Calculated properties

With GGA-PBEsol, we obtain for rhombohedral TaCu3SSe3 [R3m, #160] an atomic volume of 21.4 A^3/atom.
With r2SCAN meta-GGA, we obtain for Ti4Ta4SiGe3 [Amm2] an enthalpy of formation of -0.53 eV/atom.
With r2SCAN meta-GGA, we obtain for CaIrGa3 [I4mm] a mass per unit volume of 7.618 g/cc, a nearest-neighbor distance averaged over all atoms of 2.593 angstrom, a lattice parameter along the a axis of 4.256 angstrom, a lattice parameter c of 10.62 angstrom and an average Ga-site bond length (first coordination sphere) of 2.463 angstrom.
Calculations on monoclinic CdSrBaB2O6 [Cm, #8] with MACE-MPA-0 (machine-learned potential) yield a lowest zone-center optical phonon frequency (negative if imaginary) of 78.13 cm-1.
Calculations on tetragonal Ga2Au2La [I4/mmm, #139] with SOGGA (remark: without LO-TO splitting) yield a highest optical phonon frequency at Γ of 236 cm-1.
With PET-OMat-S (machine-learned potential), we obtain for SrCa2F6 [P-31m] an atomic volume of 17.5 A^3/atom.
With optB88-vdW, we obtain for tetragonal Ga3Os [P42/mnm, #136] ((001) biaxial strain, ε = +2.4%) a calculated direct gap Eg,dir of 0.807 eV.
With GGA-PBEsol, we obtain for ZrVAs2 [P63mc] (remark: not the ground state; without LO-TO splitting) a highest optical phonon frequency at Γ of 288 cm-1.